Q: What does HSE06 give for Si on Hf's site next to interstitial H in HfSiO4 (I41/amd) (charge +2, spin 1/2, about C1 symmetry, nucleus: O with 1 Si at 1.61 Å and 2 Hf at 2.11 to 2.26 Å, 2.61 Å from the atom with the most spin)?
A: The principal component of A(¹⁷O) with the smallest absolute value is 5.08 MHz, the ¹⁷O HFC principal value A_ii (second largest in magnitude) is 5.20 MHz, the ¹⁷O principal hyperfine coupling constant (largest in magnitude) is -18.3 MHz and the A_iso^core(¹⁷O) is 6.37 MHz.

Task: estimate the HSE06 result for Rh on Sn's site in rutile SnO2 (P42/mnm) (charge 0, spin 1/2, about D2h symmetry, nucleus: O with 1 Rh at 2.01 Å and 2 Sn at 2.06 to 2.07 Å, 2.01 Å from the atom with the most spin, mean of 4 alike).
Answer: principal component of A(¹⁷O) with the smallest absolute value 1.80 MHz, ¹⁷O HFC principal value A_ii (second largest in magnitude) 4.33 MHz, ¹⁷O principal hyperfine coupling constant (largest in magnitude) -12.7 MHz and A_iso^core(¹⁷O) 2.83 MHz

Task: estimate the HSE06 result for a Mg vacancy neighboring Na incorporated on the Mg sublattice in B1 magnesium oxide (charge +1, spin 2, about C2v symmetry, nucleus: O with 4 Mg at 2.02 to 2.21 Å and 1 Na at 2.25 Å, with the most spin, mean of 2 alike).
Answer: principal component of A(¹⁷O) with the smallest absolute value 18.4 MHz, ¹⁷O HFC principal value A_ii (second largest in magnitude) 19.9 MHz, ¹⁷O principal hyperfine coupling constant (largest in magnitude) -69.3 MHz and A_iso^core(¹⁷O) 25.2 MHz

Task: estimate the HSE06 result for Ag incorporated on the Hf sublattice in monoclinic hafnium oxide (charge +2, spin 1/2, about C1 symmetry, nucleus: O with 1 Ag at 2.07 Å and 3 Hf at 2.17 to 2.36 Å, 2.71 Å from the atom with the most spin).
Answer: principal component of A(¹⁷O) with the smallest absolute value -0.84 MHz, ¹⁷O HFC principal value A_ii (second largest in magnitude) 1.16 MHz, ¹⁷O principal hyperfine coupling constant (largest in magnitude) -16.1 MHz and A_iso^core(¹⁷O) 4.95 MHz

Task: estimate the HSE06 result for H at an interstitial site neighboring Y incorporated on the Hf sublattice in ordered Hf₀.₅Zr₀.₅O₂ (Pc, monoclinic) (polar orthorhombic phase, Hf and Zr in alternate (001) planes, charge +1, spin 1/2, about C1 symmetry, nucleus: O with 2 Zr at 2.08 to 2.15 Å, 1 Hf at 2.17 Å and 1 Y at 3.06 Å, 2.74 Å from the atom with the most spin).
Answer: principal component of A(¹⁷O) with the smallest absolute value 0.10 MHz, ¹⁷O HFC principal value A_ii (second largest in magnitude) 0.38 MHz, ¹⁷O principal hyperfine coupling constant (largest in magnitude) -21.7 MHz and A_iso^core(¹⁷O) 6.15 MHz

Q: What does HSE06 give for Li at an interstitial site neighboring Ag incorporated on the Zn sublattice in zincite (zinc oxide) (charge +1, spin 1/2, about Cs symmetry, nucleus: O with 3 Zn at 1.95 to 1.99 Å and 1 Ag at 2.03 Å, 2.03 Å from the atom with the most spin)?
A: The principal component of A(¹⁷O) with the smallest absolute value is 6.87 MHz, the ¹⁷O HFC principal value A_ii (second largest in magnitude) is 7.04 MHz, the ¹⁷O principal hyperfine coupling constant (largest in magnitude) is -84.0 MHz and the A_iso^core(¹⁷O) is 25.9 MHz.

Q: What does HSE06 give for Al on Si's site next to interstitial Na in α-quartz SiO2 (P3221) (charge +1, spin 1/2, about C1 symmetry, nucleus: O with 2 Si at 1.60 to 1.63 Å, 2.57 Å from the atom with the most spin) (remark: HSE06, which gave the structure, may spread the hole too far)?
A: The principal component of A(¹⁷O) with the smallest absolute value is 0.30 MHz, the ¹⁷O HFC principal value A_ii (second largest in magnitude) is 0.40 MHz, the ¹⁷O principal hyperfine coupling constant (largest in magnitude) is -32.8 MHz and the A_iso^core(¹⁷O) is 8.98 MHz.

Task: estimate the HSE06 result for H at an interstitial site neighboring H at an interstitial site in theta-alumina (charge +1, spin 1/2, about C1 symmetry, nucleus: O with 1 H at 1.55 Å and 3 Al at 1.78 to 1.93 Å, 1.55 Å from the atom with the most spin) (remark: this charge is never the stable one).
Answer: principal component of A(¹⁷O) with the smallest absolute value -98.6 MHz, ¹⁷O HFC principal value A_ii (second largest in magnitude) -98.9 MHz, ¹⁷O principal hyperfine coupling constant (largest in magnitude) -188 MHz and A_iso^core(¹⁷O) 23.5 MHz

Q: What does HSE06 give for Co incorporated on the Ti sublattice in rutile titanium dioxide (charge +1, spin 1, about C1 symmetry, nucleus: O with 3 Ti at 1.87 to 2.01 Å, 2.79 Å from the atom with the most spin) (remark: this charge is never the stable one)?
A: The principal component of A(¹⁷O) with the smallest absolute value is -0.22 MHz, the ¹⁷O HFC principal value A_ii (second largest in magnitude) is -0.44 MHz, the ¹⁷O principal hyperfine coupling constant (largest in magnitude) is -5.34 MHz and the A_iso^core(¹⁷O) is 1.31 MHz.

Task: estimate the HSE06 result for Hf on Ga's site next to Mg on Ga's site in β-Ga2O3 (C2/m) (charge +1, spin 1/2, on the Ga site with 6 O at a mean 2.00 Å and the Ga site with 6 O at a mean 2.00 Å, about C1 symmetry, nucleus: O with 2 Ga at 1.81 to 1.82 Å and 1 Mg at 1.98 Å, 2.89 Å from the atom with the most spin).
Answer: principal component of A(¹⁷O) with the smallest absolute value 0.11 MHz, ¹⁷O HFC principal value A_ii (second largest in magnitude) 0.28 MHz, ¹⁷O principal hyperfine coupling constant (largest in magnitude) -14.4 MHz and A_iso^core(¹⁷O) 3.82 MHz

Task: estimate the HSE06 result for vanadium incorporated on the Zr sublattice in monoclinic zirconia (P2₁/c, monoclinic) (charge -2, spin 3/2, about C1 symmetry, nucleus: O with 2 Zr at 2.00 to 2.03 Å and 1 V at 2.09 Å, 2.09 Å from the atom with the most spin).
Answer: principal component of A(¹⁷O) with the smallest absolute value 0.87 MHz, ¹⁷O HFC principal value A_ii (second largest in magnitude) 1.51 MHz, ¹⁷O principal hyperfine coupling constant (largest in magnitude) 2.70 MHz and A_iso^core(¹⁷O) 0.07 MHz

Task: estimate the HSE06 result for Ti incorporated on the Ge sublattice in quartz-type germanium dioxide (charge +1, spin 1/2, about C1 symmetry, nucleus: O with 1 Ge at 1.76 Å and 1 Ti at 1.76 Å, 2.88 Å from the atom with the most spin) (remark: a lower, rearranged state exists).
Answer: principal component of A(¹⁷O) with the smallest absolute value 1.57 MHz, ¹⁷O HFC principal value A_ii (second largest in magnitude) 2.26 MHz, ¹⁷O principal hyperfine coupling constant (largest in magnitude) -12.5 MHz and A_iso^core(¹⁷O) 4.17 MHz

Task: estimate the HSE06 result for Al on Y's site next to Al on Y's site in cubic Y2O3 (Ia-3) (charge +1, spin 1/2, on the Y site with 6 O at a mean 2.28 Å and the Y site with 6 O at a mean 2.28 Å, about C1 symmetry, nucleus: O with 1 Al at 1.85 Å and 3 Y at 2.34 to 2.38 Å, 2.48 Å from the atom with the most spin) (remark: a lower, rearranged state exists).
Answer: principal component of A(¹⁷O) with the smallest absolute value -8.01 MHz, ¹⁷O HFC principal value A_ii (second largest in magnitude) -8.16 MHz, ¹⁷O principal hyperfine coupling constant (largest in magnitude) -58.5 MHz and A_iso^core(¹⁷O) 14.0 MHz